Computed values

The (001) face of BiSrBS4 (C2/m) was studied in r²SCAN+rVV10, where its IP equals 6.0 eV.
The (01-11) face of lutetium oxysulfide (P-3m1) was studied in r2SCAN meta-GGA, where its IP equals 5.5 eV.
Within r²SCAN+rVV10, the (100) face of BiSbSe3 (Pnma) is found to have an IP of 5.5 eV.
Within r2SCAN meta-GGA, the (100) face of rock-salt aluminum nitride is found to have an IP of 4.9 eV. In experiments on AlN (P63mc), the ionisation energy is 9.5 eV (air-exposed epitaxial film, unchanged after sputter and anneal, synchrotron ARUPS).
The (102) surface of MgIn2GeN4 (I-42m) was studied in r2SCAN meta-GGA, where its IP equals 5.0 eV.
Within r2SCAN meta-GGA, the (010) face of Nb2SrO4 (Pbcm) is found to have an IP of 2.4 eV.
The (11-1) surface of In2Ta3Cl9 (C2/m) was studied in r2SCAN meta-GGA, where its IP equals 4.7 eV.
The (110) face of chalcopyrite silver aluminum selenide was studied in r2SCAN meta-GGA, where its IP equals 6.1 eV.